Calculated properties

compound	space group	case	functional	remark	electron affinity [eV]
SrPO3F(001) surface	P21/c, monoclinic	thickness t = 6.9 Å	hybrid DFT (HSE06)	-	1.39
ZnSnSeTe	P63mc, hexagonal	2D form, 1L nanosheet	r2SCAN+rVV10	doubtful	4.73
NiPdF6(11-20) surface	R-3, rhombohedral	thickness t = 9.8 Å	HISS	-	7.12
ordered Ga0.5Al0.5N(010) surface	Cm, monoclinic	thickness t = 4.7 Å	rev-vdW-DF2	-	4.01
Y2CI2	P-3m1, trigonal	2D form, 2-layer stack	rVV10	-	4.71
BiNa2Fr(010) surface	Pmmn, orthorhombic	thickness t = 7.6 Å	r2SCAN+D3(BJ)-ATM+SOC	-	2.30
Bi2Ti2O7	C2/m	(110) surface, 5.6 Å film	r2SCAN+D3(BJ)	-	4.08
Bi2SnMg(110) surface	I-42d, tetragonal	thickness t = 14.2 Å	rev-vdW-DF2	-	4.38
YTaN2O	Pmc21	(110) surface, 9.0 Å film	DFT (r2SCAN)	-	2.50
Al2SrTe4(100) surface	I422, tetragonal	thickness t = 12.3 Å	DFT (r2SCAN)	-	3.60
KAs(001) surface	P212121, orthorhombic	thickness t = 17.3 Å	HISS	-	0.84
ordered Hf0.6Zr0.2Ti0.2Se2	Cm, monoclinic	2D form, 2-layer stack	r2SCAN+D3(BJ)	-	5.35
TlRbI2(11-20) surface	R3m, rhombohedral	thickness t = 7.4 Å	DFT-PBEsol	-	2.32
ordered In0.875Ga0.125Se	-	neutral point defect V_Se (site 1 of 4) in a sheet, 32-site supercell	HISS	doubtful	4.51
InCaBr3	-	slab model of the (010) surface, approximately 14 Å thick, with Tl on the outermost In sites	hybrid DFT (HSE06)	-	2.37
Pb6S5Te	P2/m	(110) surface, 11.0 Å film	DFT (r2SCAN)	-	3.91
ZnBaP(110) surface	C2/m, monoclinic	thickness t = 11.7 Å	BEEF-vdW	-	2.76
CaRbSb	-	slab model of the (100) surface, thickness t ≈ 11 Å	DFT-PBEsol	-	2.22
SnPbSTe(010) surface	Cm, monoclinic	thickness t = 4.3 Å	DFT-PBEsol	-	3.47
BeZn3Te4	I-42m	(100) surface, 6.0 Å film	DFT-PBEsol	-	4.50
TlOCl	-	point defect I_Cl in a sheet, site fraction 1/8	hybrid DFT (HSE06)	doubtful	5.80
Sn2HfS2Se4	C2/m, monoclinic	2D form, 2-layer stack	HLE17	-	6.80
Sn7MgO8	Amm2, orthorhombic	2D form, 1L nanosheet	rMS-RPBEl	doubtful	2.05
wolframite-type MgWO4	P2/c	(001) surface, 4.9 Å film	LAK	-	3.19